Simulation summary

## fluorinated m-HfO2(001) with 7.6 bridging F/nm², C atom (bonded to H and 2 C; one of 3 alike) of intact adsorbed pyridine, at a coverage of 0.95/nm²
HSE06 ΔSCF on r2SCAN+rVV10 geometries results
remark: not checked against measurements; one of several forms of this termination; the surface is metastable, as it has a lower form
ΔBE(C 1s) relative to C bonded to H and 2 C in gas-phase pyridine, 3-atom average: 0.39 eV

## tetragonal (P42/nmc) Hf0.5Zr0.5O2 with Na on 6.25% of the cation sites and compensating vacancies on 4.69% of the O sites, stress-free, one quasi-random Hf15Zr15Na2O61 cell
r2SCAN+rVV10 results
remark: the tetragonal cell is distorted, and is tetragonal only on average
mass per unit volume: 7.914 g cm⁻³
effective polar phonon frequency: 245 cm-1

## beta-Ga2O3, Ti_Ga-Vac_Ga pair, charge -2, on the Ga site with 4 O at 1.84 to 1.87 Å, atom: Ti with 6 O at 1.92 to 1.99 Å, part of the defect
r2SCAN ΔSCF results
remark: such values missed their lab check, which had only other elements
Ti 2p BE shift referenced to the titanium-on-gallium defect with charge +1: -1.67 eV
initial-state term of ΔEB(Ti 2p) (reference: Ti on the Ga site, defect charge +1): -1.79 eV
final-state screening term in ΔEB(Ti 2p) relative to Ti_Ga(q = +1): 0.12 eV

## dissociation of adsorbed SiBrCl into adsorbed SiBr and adsorbed Cl on the Si-terminated (021) surface of ZrSi2 (c < a < b setting)
rev-vdW-DF2 results
remark: not checked against measurements
reaction energy for separately adsorbed reactants and products: -0.88 eV

## single Au adatom on bare rutile TiO2(110), adsorption only, no surface reaction
rev-vdW-DF2 results
remark: the same calculation in r2SCAN+rVV10 missed its lab check; depends on the slab's thickness
adsorption energy relative to the isolated gas-phase atom (positive = exothermic): 0.76 eV

## freestanding (110)-oriented monoclinic Hf0.5Zr0.5O2 (P21/c) thin film with a thickness of 8 cation layers, ordered in alternate Hf and Zr planes, surface peroxide formed by adding 3 O per face to a 38 Å² cell
r2SCAN+rVV10 results
remark: not checked against measurements
⟨q_Bader⟩ of cations in cation layer 7 (numbered from the higher-E_vac side): 2.65 e
⟨q_Bader⟩ of cations in cation layer 8 (numbered from the higher-E_vac side): 2.61 e

## sapphire (Al2O3), Mg_Al-Cu_i pair, charge +1, spin 1/2, about C1 symmetry, nucleus: Mg with 6 O at 1.91 to 2.08 Å and 1 Cu at 2.20 Å, part of the defect, 2.2 Å from the atom with the most spin
PBEsol on HSE06 geometries results
remark: the isotropic part lacks core polarization
isotropic part of the ²⁵Mg hyperfine tensor: 1.20 MHz
axial component b of the ²⁵Mg hyperfine tensor (A∥ = A_iso + 2b): -0.20 MHz

## H2O adsorbed on Rh(211) precovered with 1.7 hfac per nm², 1.78 nm² cell, hfac: hexafluoroacetylacetonate
rev-vdW-DF2 results
remark: this method missed its lab check on clean surfaces; the layer rearranges into a lower form than its reference; the search may have missed a lower arrangement of the layer; the clean surface's cell may differ in width
change in adsorption energy relative to the clean surface (positive = weaker binding): -0.41 eV